DFT results

Task: estimate the DFT-PBEsol result for Tl6Sr3As4P2 (space group P-1, #2).
Answer: energy of mixing ΔE_mix (reference states: SrTl2As2 and SrTl2P2, both in space group R-3m) 1.911 meV atom⁻¹